Simulation summary

compound & symmetry & case & functional & remark & result \\
\hline
monoclinic ZrO$_2$ & P2$_1$/c & $\mathrm{Ta_{Zr}}$–$\mathrm{Al_{Zr}}$ center, charge -1, spin 1/2, about C1 symmetry, nucleus: O with 3 Zr at 2.14 to 2.26 Å and 1 Ta at 2.21 Å, 2.21 Å from the atom with the most spin & HSE & - & isotropic part of the ¹⁷O hyperfine tensor 3.29 MHz; A$_{dip}$(¹⁷O) (A∥ = A$_{iso}$ + 2A_dip) -2.31 MHz; ¹⁷O C$_Q$ -1.52 MHz; electric field gradient asymmetry parameter 0.49; spin density integrated over the atom's Voronoi cell 0.035 electrons; PAW-sphere p spin population of the atom -0.001 electrons \\
rutile TiO$_2$ & P4$_2$/mnm & point defect $\mathrm{Tc_{Ti}}$, charge -1, spin 1, about D2h symmetry, nucleus: O with 3 Ti at 1.93 to 1.99 Å, 5.39 Å from the atom with the most spin, mean of 4 alike & PBEsol on HSE06 geometries & - & isotropic part of the ¹⁷O hyperfine tensor -0.18 MHz; A$_{dip}$(¹⁷O) (A∥ = A$_{iso}$ + 2A_dip) -0.21 MHz; spin density integrated over the atom's Voronoi cell 0.003 electrons \\
bixbyite In2O3 & Ia-3 & N on O's site next to Zn on In's site, charge +1, spin 1/2, on the In site with 6 O at a mean 2.19 Å, about C1 symmetry, nucleus: O with 1 Zn at 2.02 Å and 3 In at 2.13 to 2.24 Å, 3.16 Å from the atom with the most spin & DD-PBE0 on HSE06 geometries & - & isotropic part of the ¹⁷O hyperfine tensor -9.59 MHz; A$_{dip}$(¹⁷O) (A∥ = A$_{iso}$ + 2A_dip) -3.66 MHz; ¹⁷O C$_Q$ -2.11 MHz; spin density integrated over the atom's Voronoi cell 0.021 electrons \\
ordered Hf$_{0.5}$Zr$_{0.5}$O$_2$ & Pc & $\mathrm{Ta_{Hf}}$–$\mathrm{Sr_{Hf}}$ center, polar orthorhombic phase, Hf and Zr in alternate (001) planes, charge -2, spin 1/2, about C1 symmetry, nucleus: O with 1 Ta at 2.02 Å, 2 Zr at 2.09 to 2.19 Å and 1 Sr at 2.48 Å, 2.02 Å from the atom with the most spin & DD-PBE0 on HSE06 geometries & - & isotropic part of the ¹⁷O hyperfine tensor 2.98 MHz; A$_{dip}$(¹⁷O) (A∥ = A$_{iso}$ + 2A_dip) -2.35 MHz; ¹⁷O C$_Q$ 1.24 MHz; spin density integrated over the atom's Voronoi cell 0.023 electrons \\
sapphire (Al$_2$O$_3$) & - & point defect $\mathrm{Pb_{Al}}$, charge 0, spin 1/2, about C3 symmetry, nucleus: O with 3 Al at 1.84 to 1.96 Å and 1 Pb at 2.33 Å, 2.33 Å from the atom with the most spin, mean of 3 alike & HSE & - & isotropic part of the ¹⁷O hyperfine tensor -23.6 MHz; A$_{dip}$(¹⁷O) (A∥ = A$_{iso}$ + 2A_dip) -7.69 MHz; ¹⁷O C$_Q$ 2.21 MHz; electric field gradient asymmetry parameter 0.87; spin density integrated over the atom's Voronoi cell 0.044 electrons; l = 0 projected spin population in the atom's PAW sphere 0.003 electrons \\
cubic Y2O3 & Ia-3 & Al on Y's site next to Ca on Y's site, charge 0, spin 1/2, on the Y site with 6 O at a mean 2.28 Å and the Y site with 6 O at a mean 2.28 Å, about C1 symmetry, nucleus: O with 2 Y at 2.22 to 2.28 Å and 1 Ca at 2.37 Å, with the most spin & DD-PBE0 on HSE06 geometries & a lower, rearranged state exists & isotropic part of the ¹⁷O hyperfine tensor -42.5 MHz; A$_{dip}$(¹⁷O) (A∥ = A$_{iso}$ + 2A_dip) -124 MHz; ¹⁷O C$_Q$ -15.2 MHz; spin density integrated over the atom's Voronoi cell 0.842 electrons \\
HfSiO4 & I41/amd & La on Hf's site next to interstitial H, charge +1, spin 1/2, about C1 symmetry, nucleus: O with 1 Si at 1.60 Å, 1 Hf at 2.12 Å and 1 La at 2.40 Å, 2.41 Å from the atom with the most spin & DD-PBE0 on HSE06 geometries & the defect's images may have set the spin's place & isotropic part of the ¹⁷O hyperfine tensor -5.75 MHz; A$_{dip}$(¹⁷O) (A∥ = A$_{iso}$ + 2A_dip) -14.2 MHz; ¹⁷O C$_Q$ 3.42 MHz; spin density integrated over the atom's Voronoi cell 0.077 electrons \\
beta-Ga2O3 & C2/m & Al on Ga's site next to Zn on Ga's site, charge 0, spin 1/2, on the Ga site with 4 O at a mean 1.84 Å and the Ga site with 6 O at a mean 2.00 Å, about C1 symmetry, nucleus: O with 3 Ga at 1.86 to 2.00 Å, 2.45 Å from the atom with the most spin & HSE & - & isotropic part of the ¹⁷O hyperfine tensor -41.8 MHz; A$_{dip}$(¹⁷O) (A∥ = A$_{iso}$ + 2A_dip) -32.8 MHz; ¹⁷O C$_Q$ 2.04 MHz; electric field gradient asymmetry parameter 0.08; spin density integrated over the atom's Voronoi cell 0.191 electrons; l = 0 projected spin population in the atom's PAW sphere 0.006 electrons \\
wurtzite ZnO & - & point defect $\mathrm{N_{i}}$, charge 0, spin 1/2, about Cs symmetry, nucleus: O with 1 N at 1.36 Å and 2 Zn at 1.97 Å, 1.36 Å from the atom with the most spin & r²SCAN on HSE06 geometries & in a test radical the isotropic part was over 25% off the all-electron value & isotropic part of the ¹⁷O hyperfine tensor -35.7 MHz; A$_{dip}$(¹⁷O) (A∥ = A$_{iso}$ + 2A_dip) -33.8 MHz \\
InGaZnO4 & P2/m & W on In's site, Ga and Zn ordered in rows, charge +1, spin 1, on the In site with 6 O at a mean 2.19 Å, about C2h symmetry, nucleus: O with 1 Ga at 1.95 Å and 3 In at 2.20 to 2.24 Å, 3.99 Å from the atom with the most spin, mean of 2 alike & HSE & sensitive to the k-mesh & isotropic part of the ¹⁷O hyperfine tensor -3.84 MHz; A$_{dip}$(¹⁷O) (A∥ = A$_{iso}$ + 2A_dip) 0.40 MHz; ¹⁷O C$_Q$ -1.66 MHz; electric field gradient asymmetry parameter 0.10; spin density integrated over the atom's Voronoi cell 0.009 electrons; l = 0 projected spin population in the atom's PAW sphere 0.001 electrons \\
m-HfO$_2$ & - & $\mathrm{Cu_{i}}$–$\mathrm{Sn_{Hf}}$ center, charge +2, spin 1/2, about C1 symmetry, nucleus: O with 1 Cu at 1.90 Å and 3 Hf at 2.13 to 2.20 Å, 1.9 Å from the atom with the most spin & r²SCAN on HSE06 geometries & in a test radical the isotropic part was over 25% off the all-electron value & isotropic part of the ¹⁷O hyperfine tensor -35.4 MHz; A$_{dip}$(¹⁷O) (A∥ = A$_{iso}$ + 2A_dip) -18.1 MHz \\
tetragonal SrTiO3 & I4/mcm & Co on Ti's site, charge +1, spin 1, about C1 symmetry, nucleus: O with 1 Co at 1.85 Å, 1 Ti at 2.14 Å and 4 Sr at 2.69 to 2.76 Å, 1.85 Å from the atom with the most spin & r²SCAN on HSE06 geometries & a lower, rearranged state exists; some of the distortion may be the host's own; in a test radical the isotropic part was over 25% off the all-electron value & isotropic part of the ¹⁷O hyperfine tensor -0.77 MHz; A$_{dip}$(¹⁷O) (A∥ = A$_{iso}$ + 2A_dip) 6.00 MHz \\
rutile GeO$_2$ & - & $\mathrm{V_{O}}$–$\mathrm{As_{Ge}}$ center, charge 0, spin 1/2, about Cs symmetry, nucleus: O with 2 Ge at 1.84 to 1.85 Å and 1 As at 2.00 Å, 3.49 Å from the atom with the most spin, mean of 2 alike & PBEsol on HSE06 geometries & this charge is never the stable one & isotropic part of the ¹⁷O hyperfine tensor -15.5 MHz; A$_{dip}$(¹⁷O) (A∥ = A$_{iso}$ + 2A_dip) -3.28 MHz; ¹⁷O C$_Q$ 7.38 MHz; spin density integrated over the atom's Voronoi cell 0.021 electrons \\
hexagonal La$_2$O$_3$ & - & $\mathrm{O_{i}}$–$\mathrm{Ge_{La}}$ center, charge +2, spin 1/2, about C1 symmetry, nucleus: O with 4 La at 2.35 to 2.41 Å and 1 O at 2.57 Å, 2.57 Å from the atom with the most spin & DD-PBE0 on HSE06 geometries & - & isotropic part of the ¹⁷O hyperfine tensor -7.24 MHz; A$_{dip}$(¹⁷O) (A∥ = A$_{iso}$ + 2A_dip) -7.27 MHz; spin density integrated over the atom's Voronoi cell 0.041 electrons \\
MgO & Fm$\bar{3}$m & point defect $\mathrm{S_{O}}$, charge +3, spin 1/2, about C1 symmetry, nucleus: O with 6 Mg at 2.12 to 2.28 Å, 2.51 Å from the atom with the most spin & PBEsol on HSE06 geometries & this charge is never the stable one & isotropic part of the ¹⁷O hyperfine tensor -22.2 MHz; A$_{dip}$(¹⁷O) (A∥ = A$_{iso}$ + 2A_dip) -39.4 MHz; ¹⁷O C$_Q$ -4.52 MHz; spin density integrated over the atom's Voronoi cell 0.256 electrons \\
alpha-quartz SiO$_2$ & - & $\mathrm{O_{i}}$–$\mathrm{Hf_{Si}}$ center, charge +2, spin 1, about C1 symmetry, nucleus: O with 1 O at 1.22 Å, part of the defect and with the most spin & r²SCAN on HSE06 geometries & in a test radical the isotropic part was over 25% off the all-electron value & isotropic part of the ¹⁷O hyperfine tensor -60.6 MHz; A$_{dip}$(¹⁷O) (A∥ = A$_{iso}$ + 2A_dip) 54.3 MHz \\